First-principles data

## clean iridium (111) surface, reaction Cu(acac)2 → Cu(acac)* + acac* (dissociative adsorption), lateral cell area of 1.02 nm²
rev-vdW-DF2//r²SCAN+rVV10 results
remark: not checked against measurements
energy of reaction, from isolated reactants to product: -2.42 eV

## 6-atom Al cluster on Ru(0001), with a full layer of H in fcc hollows, most stable cluster geometry obtained, surface reaction not included
RPBE results
remark: the same calculation in r2SCAN+rVV10 missed its lab check; a larger cell may hold a lower, longer shape; rests on an intact structure that is metastable against reacting with the surface
E_b = [n E_adatom/slab − E_cluster/slab − (n − 1) E_slab]/n: 0.52 eV
binding energy of one atom to the rest of the adsorbed cluster, relative to an isolated adatom (positive if bound): 0.67 eV
energy per atom above the bulk-metal reference: 0.30 eV
mean adsorption energy per atom relative to free atoms (positive = exothermic): 2.86 eV
binding energy relative to separate adsorbed clusters of 4 and 2 atoms (positive if bound): 0.56 eV
binding energy relative to separate adsorbed clusters of 3 and 3 atoms (positive if bound): 0.40 eV

## gas-phase ion-pair formation e⁻ + AlMe2(nPr) → AlMe(nPr)⁺ + CH3⁻ + e⁻
ωB97M-V//ωB97X-D3(BJ) results
remark: not checked against measurements
0 K thermochemical threshold energy: 9.31 eV

## tetragonal P42/nmc ZrO2 with Si substituting 6.25% of the cations, lattice-matched to the polar phase's (001) plane under +1% biaxial strain, own minimum-energy orientation, cation disorder from a single Zr30Si2O64 SQS
r²SCAN+rVV10 results
remark: this method missed its lab check; the tetragonal cell is distorted, and is tetragonal only on average
total energy referenced to the monoclinic film: -3.2 meV per formula unit